Simulation summary

crystal  symmetry  system  theory  result
wurtzite AlN  P6_3mc  yttrium atom occupying an aluminum lattice site paired with a nitrogen self-interstitial (Y_Al–N_i), defect charge +2, electron spin 1/2, point symmetry ~C1  DD-PBE0 on HSE06 geometries  net spin magnetization summed over all Al sites 0.07 electrons; net spin magnetization summed over all N sites 0.92 electrons; net spin magnetization summed over all Y sites 0.01 electrons
α-Al2O3  R-3c  Rh on Al's site, charge +1, spin 1/2, about C1 symmetry  PBEsol on HSE06 geometries  net spin magnetization summed over all Al sites 0.02 electrons; net spin magnetization summed over all O sites 0.39 electrons; net spin magnetization summed over all Rh sites 0.60 electrons